Simulation summary

formula & symmetry & system & method & remark & result \\
\hline
Al2Te3 & P-3m1 & +2.4% uniaxial strain along [11-20] & r²SCAN+rVV10 & - & density of electronic states g(E) within roughly 0.2 eV on either side of the Fermi level 0.267 states/eV per atom \\
CoPd$_3$GeSi$_3$ & #6 & - & WC & - & density of electronic states g(E) within roughly 0.2 eV on either side of the Fermi level 0.289 states/eV per atom \\
ZrTiN$_2$ & #166 & - & DFT (r2SCAN) & - & density of electronic states g(E) within roughly 0.2 eV on either side of the Fermi level 0.392 states/eV per atom; average Fermi velocity 6.826 10⁵ m/s; relative energy vs. the P$\bar{6}$m2 polymorph -93.53 meV per atom \\
Cu$_6$SnSb & #25 & uniaxial ε_[001] = +3%, ε$_⊥$ = 0 & DFT (PBE) & - & density of electronic states g(E) within roughly 0.2 eV on either side of the Fermi level 0.235 states/eV per atom; applied uniaxial stress (σ > 0 for tension) 3.337 GPa \\
MoVS$_4$ & #187 & (0001)-plane biaxial strain: +3% & rev-vdW-DF2 & - & density of electronic states g(E) within roughly 0.2 eV on either side of the Fermi level 0.332 states/eV per atom; degree of spin polarisation around E$_F$ -51.82 %; max. atomic spin moment m$_s$ 0.730 μB; strain energy E$_s$ 22.69 meV per atom; mean in-plane stress (negative in compression) 6.788 GPa \\
Sb$_2$GaP$_2$As & #44 & - & DFT (PBE) & - & density of electronic states g(E) within roughly 0.2 eV on either side of the Fermi level 0.297 states/eV per atom \\
TiCr3N2 & Imm2 & - & DFT (PBEsol) & doubtful: this method may have relaxed the cell to another structure than the given one & density of electronic states g(E) within roughly 0.2 eV on either side of the Fermi level 0.839 states/eV per atom \\
TaMoB$_4$ & #47 & - & DFT (r2SCAN) & - & density of electronic states g(E) within roughly 0.2 eV on either side of the Fermi level 0.368 states/eV per atom \\
NbW2S3Se3 & - & sheet & RPBE & - & density of electronic states g(E) within roughly 0.2 eV on either side of the Fermi level 0.386 states/eV per atom \\
Co$_2$NiSi$_6$ & #71 & - & LDA+SOC & - & density of electronic states g(E) within roughly 0.2 eV on either side of the Fermi level 0.234 states/eV per atom \\
TaMoSSe$_3$ & #156 & (0001)-plane biaxial strain: +1% & PBE+D3(BJ) & - & density of electronic states g(E) within roughly 0.2 eV on either side of the Fermi level 0.445 states/eV per atom; strain energy E$_s$ 2.493 meV per atom; mean in-plane stress (negative in compression) 2.185 GPa \\
B1 vanadium monocarbide & - & (001)-plane biaxial strain: -2% & SCAN & - & density of electronic states g(E) within roughly 0.2 eV on either side of the Fermi level 0.514 states/eV per atom; average Fermi velocity 5.086 10⁵ m/s; strain energy E$_s$ 18.77 meV per atom; mean in-plane stress (negative in compression) -16.48 GPa \\